Formula, Symmetry, System, Method, Remark, Result
2H-MoS2, P6_3/mmc, "Ti_Mo center, 2H polytype, at the measured lattice, charge 0, atom: Mo with 6 S at 2.39 to 2.40 Å, 3.2 Å from the defect", r2SCAN ΔSCF, "such values missed their lab check, which had only other elements", core-level Mo 3d binding-energy shift (relative to the perfect crystal) -0.31 eV; initial-state part of the Mo 3d shift (relative to the perfect crystal) -0.23 eV; final-state (screening) part of the Mo 3d shift (relative to the perfect crystal) -0.08 eV
monoclinic HfO2(010) film contacted on both sides by Mo(110), -, "Mo atom (bonded to 1 O at 2.23 Å, 9 Mo at 2.65 to 3.32 Å and 1 Al at 2.71 Å; bonded to the added Al; in the electrode's outer plane) at Al on Mo's site (in the electrode's outer plane) in a stack", LAK ΔSCF on r2SCAN geometries, atoms' shifts narrowly missed their lab check; one small model of the interface, core-level Mo 3d binding-energy shift (relative to the same atom without the defect) -0.15 eV